DFT results

PBEsol run on rhombohedral Al2PAs [R3m, No. 160], (11-20) surface, 7.9 Å thick layer finished: specific surface energy = 0.87 J/m^2
optB86b-vdW run on α-Ga2O3, (0001) surface, 9.0 Å thick layer (remark: doubtful: it includes the strain energy of another functional's geometry) finished: specific surface energy = 1.35 J/m^2
LDA run on orthorhombic HfWO4 [Cmmm, No. 65], (010) surface, 13.9 Å thick layer (remark: doubtful: it includes the strain energy of another functional's geometry) finished: specific surface energy = 1.16 J/m^2
PET-MAD-S 1.6 (machine-learned potential) run on rhombohedral TlNaF2 [R-3m, No. 166], (11-20) surface, 7.0 Å thick layer finished: specific surface energy = 0.33 J/m^2
PW91 run on orthorhombic Ti4NbN5 [Immm, No. 71], (001) surface, 7.6 Å thick layer (remark: doubtful: it includes the strain energy of another functional's geometry) finished: specific surface energy = 2.76 J/m^2
r²SCAN run on ZrTiSi4 [Pmmn], (010) surface, 7.2 Å film (remark: doubtful: it includes the strain energy of another functional's geometry) finished: specific surface energy = 1.58 J/m^2
PET-OMAD-S (machine-learned potential) run on CdO [F-43m], (110) surface, 9.0 Å film finished: specific surface energy = 0.83 J/m^2; vs measured: CdO (Fm-3m): mean surface energy 0.5 J/m² (rough surface enthalpy from heat of dissolution of powder, heat of solution calorimetry)
BLYP run on C-type Lu2Si2O7, (110) surface, 10.7 Å thick layer (remark: doubtful: it includes the strain energy of another functional's geometry) finished: specific surface energy = 0.95 J/m^2
LDA run on wurtzite CdTe [P63mc], (11-20) surface, 6.9 Å film (remark: doubtful: it includes the strain energy of another functional's geometry) finished: specific surface energy = 0.33 J/m^2
PBEsol run on monoclinic HfSe2 [P21/c, No. 14], (001) surface, 6.6 Å thick layer (remark: doubtful: it includes the strain energy of another functional's geometry) finished: specific surface energy = 0.36 J/m^2
MACE-MPA-0 (machine-learned potential) run on hexagonal TiAl [P-6m2, No. 187], (11-20) surface, 5.7 Å thick layer finished: specific surface energy = 1.54 J/m^2
r²SCAN run on L12 MnPt3 [Pm-3m, No. 221], (111) surface, 9.1 Å thick layer (remark: doubtful: it includes the strain energy of another functional's geometry) finished: specific surface energy = 1.80 J/m^2
LDA run on ferroelectric orthorhombic HfO2, (100) surface, 5.3 Å thick layer (remark: doubtful: it includes the strain energy of another functional's geometry) finished: specific surface energy = 1.76 J/m^2
rSCAN run on antifluorite Li2S [Fm-3m, No. 225], (110) surface, 6.0 Å thick layer finished: specific surface energy = 0.59 J/m^2
vdW-DF-C09 run on Ni2Cu3 [Immm], (001) surface, 12.4 Å film finished: specific surface energy = 2.53 J/m^2
SevenNet-0 (machine-learned potential) run on orthorhombic PdNiSi2 [Pmn21, No. 31], (100) surface, 6.8 Å thick layer finished: specific surface energy = 0.99 J/m^2
PBEsol run on trigonal AuCuSn2 [P-3m1, No. 164], (10-10) surface, 3.7 Å thick layer finished: specific surface energy = 0.71 J/m^2
PBEsol run on Cu4Al [R-3m], (10-11) surface, 9.0 Å film finished: specific surface energy = 1.41 J/m^2
LDA run on cubic CoFe [Pm-3m, No. 221], (110) surface, 9.9 Å thick layer (remark: doubtful: it includes the strain energy of another functional's geometry) finished: specific surface energy = 3.10 J/m^2
r²SCAN run on trigonal TiAlN2 [P3m1, No. 156], (11-20) surface, 4.7 Å thick layer (remark: doubtful: it includes the strain energy of another functional's geometry) finished: specific surface energy = 1.83 J/m^2
PBE run on orthorhombic BC2N [P2221, No. 17], (110) surface, 10.2 Å thick layer (remark: doubtful: it includes the strain energy of another functional's geometry) finished: specific surface energy = 3.04 J/m^2
WC run on L10 NiFe [P4/mmm, No. 123], (110) surface, 10.5 Å thick layer (remark: doubtful: it includes the strain energy of another functional's geometry) finished: specific surface energy = 2.76 J/m^2
PBEsol run on In2GaAs2Sb [Cm], (010) surface, 4.3 Å film finished: specific surface energy = 0.43 J/m^2
PBE run on PdNiAg2 [Pmmm], (110) surface, 6.9 Å film finished: specific surface energy = 1.00 J/m^2
PBE+D3(BJ) run on CuPt-ordered GaAlAs2, (11-20) surface, 6.1 Å thick layer (remark: doubtful: it includes the strain energy of another functional's geometry) finished: specific surface energy = 0.97 J/m^2
CHGNet 0.3.0 (machine-learned potential) run on orthorhombic PbF2, (010) surface, 7.7 Å thick layer finished: specific surface energy = 0.19 J/m^2
r²SCAN+rVV10 run on ThCr2Si2-type BaRh2As2 [I4/mmm], (101) surface, 7.7 Å film (remark: doubtful: it includes the strain energy of another functional's geometry) finished: specific surface energy = 1.00 J/m^2
MACE-MPA-0 (machine-learned potential) run on PtAl [P4/mmm], (110) surface, 4.5 Å film finished: specific surface energy = 0.97 J/m^2
PBE+D4 run on orthorhombic Au3Bi [Pmmn, No. 59], (100) surface, 7.0 Å thick layer (remark: doubtful: it includes the strain energy of another functional's geometry) finished: specific surface energy = 1.11 J/m^2
r²SCAN run on delafossite LaCuO2 [R-3m], (11-20) surface, 7.6 Å film finished: specific surface energy = 0.81 J/m^2
revPBE run on orthorhombic TiSiO4 [Cmmm, No. 65], (010) surface, 12.7 Å thick layer (remark: doubtful: it includes the strain energy of another functional's geometry) finished: specific surface energy = 0.64 J/m^2
LDA run on rhombohedral Sr2OS [R-3m, No. 166], (11-20) surface, 5.9 Å thick layer finished: specific surface energy = 1.12 J/m^2